Computed values

A Ga atom (bonded to 4 O; to 5 O without the defect; 3.71 Å from the defect) at an O vacancy holding two H (charge 0; as two H on metals; the missing O was bonded to 3 In and 1 Ga; nearest metals Ga at 1.9 Å, In at 2.3 Å, In at 2.4 Å, In at 2.8 Å and In at 3.6 Å) in amorphous InGaZnO4 of low density (5.53 g/cm³) was studied in HSE06 on r2SCAN geometries (remark: such values missed their lab check; a learned potential made the glass; includes a lasting rearrangement of the glass), where its ⁷¹Ga NMR quadrupolar coupling parameter C_Q equals 14.9 MHz.